First-principles data

1. an isolated pair of neutral Fe and Sn atoms, lowest electronic state found, relative to the separate atoms: scalar-relativistic ωB97M-V (remark: not checked against measurements) pair interaction energy at an interatomic distance of 1.3 Å 43.40 eV, pair interaction energy at an interatomic distance of 1.4 Å 28.15 eV, pair interaction energy at an interatomic distance of 1.5 Å 18.10 eV, pair interaction energy at an interatomic distance of 1.6 Å 11.53 eV, pair interaction energy at an interatomic distance of 1.8 Å 3.887 eV, pair interaction energy at an interatomic distance of 2 Å 0.533 eV
2. an isolated pair of neutral Cl and Zn atoms, lowest electronic state found, relative to the separate atoms: scalar-relativistic LDA (remark: not checked against measurements) pair interaction energy at an interatomic distance of 0.2 Å 9595.7 eV, pair interaction energy at an interatomic distance of 0.25 Å 5964.7 eV, pair interaction energy at an interatomic distance of 0.3 Å 3843.8 eV, pair interaction energy at an interatomic distance of 0.35 Å 2581.6 eV, pair interaction energy at an interatomic distance of 0.4 Å 1809.9 eV, pair interaction energy at an interatomic distance of 0.45 Å 1318.8 eV
3. single gas-phase pair of neutral Sc and In atoms, lowest electronic state found, relative to the separated-atom limit: scalar-relativistic CCSD(T) (remark: not checked against measurements) pair interaction energy at an interatomic distance of 0.7 Å 585.8 eV, pair interaction energy at an interatomic distance of 0.8 Å 355.4 eV, pair interaction energy at an interatomic distance of 0.9 Å 227.2 eV, pair interaction energy at an interatomic distance of 1 Å 150.8 eV, pair interaction energy at an interatomic distance of 1.1 Å 102.3 eV, pair interaction energy at an interatomic distance of 1.2 Å 70.23 eV
4. single gas-phase pair of neutral K and Ga atoms, lowest electronic state found, relative to the separated-atom limit: scalar-relativistic ωB97M-V (remark: not checked against measurements) pair interaction energy at an interatomic distance of 1.1 Å 65.15 eV, pair interaction energy at an interatomic distance of 1.2 Å 44.20 eV, pair interaction energy at an interatomic distance of 1.3 Å 30.22 eV, pair interaction energy at an interatomic distance of 1.4 Å 20.92 eV, pair interaction energy at an interatomic distance of 1.5 Å 14.68 eV, pair interaction energy at an interatomic distance of 1.6 Å 10.45 eV
5. single gas-phase pair of neutral Ar and Fe atoms, lowest electronic state found, relative to the separated-atom limit: scalar-relativistic MP2 (remark: not checked against measurements) pair interaction energy at an interatomic distance of 0.5 Å 908.3 eV, pair interaction energy at an interatomic distance of 0.6 Å 521.0 eV, pair interaction energy at an interatomic distance of 0.7 Å 287.3 eV, pair interaction energy at an interatomic distance of 0.8 Å 164.1 eV, pair interaction energy at an interatomic distance of 0.9 Å 100.8 eV, pair interaction energy at an interatomic distance of 1 Å 66.16 eV
6. an isolated pair of neutral Ne and Cd atoms, lowest electronic state found, relative to the separate atoms: scalar-relativistic MP2 (remark: not checked against measurements) pair interaction energy at an interatomic distance of 3 Å 0.055 eV
7. single gas-phase pair of neutral I and Hg atoms, lowest electronic state found, relative to the separated-atom limit: scalar-relativistic LDA (remark: not checked against measurements) pair interaction energy at an interatomic distance of 2.6 Å -1.094 eV
8. single gas-phase pair of neutral Zr and Ta atoms, lowest electronic state found, relative to the separated-atom limit: scalar-relativistic PBE0 (remark: not checked against measurements; lacks spin-orbit coupling, which matters here) pair interaction energy at an interatomic distance of 1.1 Å 132.9 eV, pair interaction energy at an interatomic distance of 1.2 Å 82.02 eV, pair interaction energy at an interatomic distance of 1.3 Å 49.75 eV, pair interaction energy at an interatomic distance of 1.4 Å 29.18 eV, pair interaction energy at an interatomic distance of 1.5 Å 16.18 eV, pair interaction energy at an interatomic distance of 1.6 Å 8.128 eV